Within r²SCAN, Ag2 Al1 Ca1 (space group Pnma) is found to have a product of resistivity and electron mean free path along the least favourable axis of 46.4 ×10⁻¹⁶ Ω m².
Within r²SCAN, Ge2 Pd5 (space group C2/c) is found to have a product of resistivity and electron mean free path along the least favourable axis of 30.2 ×10⁻¹⁶ Ω m².
Ca1 Zn3 (space group Pnma) was studied in r²SCAN, where its product of resistivity and electron mean free path along the least favourable axis equals 17.1 ×10⁻¹⁶ Ω m².
Mg4GaSn4 (space group I4/mmm) was studied in r²SCAN, where its product of resistivity and electron mean free path along the least favourable axis equals 12.3 ×10⁻¹⁶ Ω m².
Hf2 Rh3 Sc2 (space group R-3m) was studied in r²SCAN, where its product of resistivity and electron mean free path along the least favourable axis equals 27.8 ×10⁻¹⁶ Ω m².
Bi3 O1 Sr6 (space group Cmc21) was studied in r2SCAN+rVV10, where its product of resistivity and electron mean free path along the least favourable axis equals 160 ×10⁻¹⁶ Ω m².
FeCo2Pt5 (space group Pbam) was studied in r²SCAN, where its product of resistivity and electron mean free path along the least favourable axis equals 17.6 ×10⁻¹⁶ Ω m² and its charge-current spin polarization P_j equals 48 %.
Bi1 Ca5 Pt2 (space group I4/mcm) was studied in r²SCAN, where its product of resistivity and electron mean free path along the least favourable axis equals 44.7 ×10⁻¹⁶ Ω m².
La2 Mg4 Ni1 Pt1 (space group Amm2) was studied in r²SCAN, where its product of resistivity and electron mean free path along the least favourable axis equals 41.5 ×10⁻¹⁶ Ω m².
Ca2 Pd1 Sr1 (space group Pnma) was studied in r²SCAN, where its product of resistivity and electron mean free path along the least favourable axis equals 53.1 ×10⁻¹⁶ Ω m².
Within r²SCAN, Ge4 Ni4 Sc2 Ti1 (space group Immm) is found to have a product of resistivity and electron mean free path along the least favourable axis of 25.7 ×10⁻¹⁶ Ω m² and a charge-current spin polarization P_j of 5 %.
Cu1 Ga1 Ti1 (space group Cmcm) was studied in r²SCAN, where its product of resistivity and electron mean free path along the least favourable axis equals 44.4 ×10⁻¹⁶ Ω m².
Within r²SCAN, Co1 Ir6 Ti1 (space group P4/mmm) is found to have a product of resistivity and electron mean free path along the least favourable axis of 13.8 ×10⁻¹⁶ Ω m².
Within r²SCAN, Ta4Rh5 (space group I4/mmm) is found to have a product of resistivity and electron mean free path along the least favourable axis of 19.4 ×10⁻¹⁶ Ω m².
Within r²SCAN, Co2 Ga1 Mn1 N1 (space group P4/mmm) is found to have a product of resistivity and electron mean free path along the least favourable axis of 19.2 ×10⁻¹⁶ Ω m² and a charge-current spin polarization P_j of -10 %.
Within r²SCAN, B1 Co2 Fe1 Hf1 (space group P4/mmm) is found to have a product of resistivity and electron mean free path along the least favourable axis of 26.8 ×10⁻¹⁶ Ω m² and a charge-current spin polarization P_j of -10 %.
Within r²SCAN, Co4 Ni3 V2 (space group C2/m) is found to have a product of resistivity and electron mean free path along the least favourable axis of 15.2 ×10⁻¹⁶ Ω m² and a charge-current spin polarization P_j of -6 %.
Within r²SCAN, Fe1 In5 Zr1 (space group P4/mmm) is found to have a product of resistivity and electron mean free path along the least favourable axis of 24.8 ×10⁻¹⁶ Ω m².
Within r²SCAN, Ag1 Sc1 Ti1 (space group P4/nmm) is found to have a product of resistivity and electron mean free path along the least favourable axis of 23.7 ×10⁻¹⁶ Ω m².
Within r²SCAN, MgMn4GaC2 (space group P-6m2) is found to have a product of resistivity and electron mean free path along the least favourable axis of 31.9 ×10⁻¹⁶ Ω m².
Within r²SCAN, C1 Mg1 Nb1 Sc2 (space group P4/mmm) is found to have a product of resistivity and electron mean free path along the least favourable axis of 28.5 ×10⁻¹⁶ Ω m².
Within r²SCAN, As1 Au5 Ba6 (space group Immm) is found to have a product of resistivity and electron mean free path along the least favourable axis of 31.5 ×10⁻¹⁶ Ω m².
Cd1 Ti2 (space group I4/mmm) was studied in r²SCAN, where its product of resistivity and electron mean free path along the least favourable axis equals 30.3 ×10⁻¹⁶ Ω m².
Mg5Ga5Sn (space group P-6m2) was studied in r²SCAN, where its product of resistivity and electron mean free path along the least favourable axis equals 23.2 ×10⁻¹⁶ Ω m².
Within r²SCAN, La2 Sn1 Zn5 (space group Cmcm) is found to have a product of resistivity and electron mean free path along the least favourable axis of 46.3 ×10⁻¹⁶ Ω m².
Within r²SCAN, In1 P2 Pd7 Sb2 (space group I4/mmm) is found to have a product of resistivity and electron mean free path along the least favourable axis of 52.9 ×10⁻¹⁶ Ω m².
Within r²SCAN, Nb2 Pd1 Ti3 (space group P4/mmm) is found to have a product of resistivity and electron mean free path along the least favourable axis of 27.9 ×10⁻¹⁶ Ω m².
Zr2VPd (space group P4/mmm) was studied in r²SCAN, where its product of resistivity and electron mean free path along the least favourable axis equals 22.9 ×10⁻¹⁶ Ω m².
Mo1 V1 W6 (space group Cmmm) was studied in r²SCAN, where its product of resistivity and electron mean free path along the least favourable axis equals 9.99 ×10⁻¹⁶ Ω m².
Within r2SCAN+rVV10, Ni1 Se4 Te1 (space group C2/m) is found to have a product of resistivity and electron mean free path along the least favourable axis of 42.2 ×10⁻¹⁶ Ω m² and a charge-current spin polarization P_j of 44 %.
Within r²SCAN, Ga6 Ir4 Y1 (space group P-6m2) is found to have a product of resistivity and electron mean free path along the least favourable axis of 25.9 ×10⁻¹⁶ Ω m².
Au2 Mg1 (space group Cmcm) was studied in r²SCAN, where its product of resistivity and electron mean free path along the least favourable axis equals 13.0 ×10⁻¹⁶ Ω m².